DFT results

Calculations on Mn3Cr3Se8 (R-3m) with r²SCAN yield a saturation magnetisation μ_0M_s of 0.88 T and a spin polarisation at the Fermi level of 100 %. With r²SCAN, we obtain for CuRh2Se4 (C2/m) a Cu 3d orbital occupancy per atom of 9.7, a Cu 3d-band center vs. EF (occupied states) of -2.55 eV, a Rh 4d orbital occupancy per atom of 8.0, a Rh 4d-band center vs. EF (occupied states) of -2.69 eV, a Se 4p orbital occupancy per atom of 4.3 and a Se 4p-band center vs. EF (occupied states) of -3.74 eV.